Calculations on the reaction 1/2 [RhCl(CO)2]2(g) + 2 AlI3(g) → RhAl(s) + AlClI2(g) + 2 CO(g) + 2 I2(g) with r2SCAN+rVV10//rev-vdW-DF2 (remark: this method missed its lab check, putting depositions too far uphill) yield a ΔrG at 300 °C, pi = 1 bar for every gas of 0.47 eV and a ΔrG at 400 °C, pi = 1 bar for every gas of 0.16 eV.